According to PBEsol, tetragonal HfSeN2S (I-4m2, tetragonal) has a density of 6.821 g/cm³, a mean distance to the nearest neighbour of 2.103 Å and a lattice constant a of 3.609 Å. According to PBE, cubic InB3P4 (P-43m, cubic) has a density of 3.757 g/cm³, a mean distance to the nearest neighbour of 2.107 Å, a lattice constant a of 4.930 Å and a mean distance from the In site to its 4 nearest neighbours of 2.362 Å.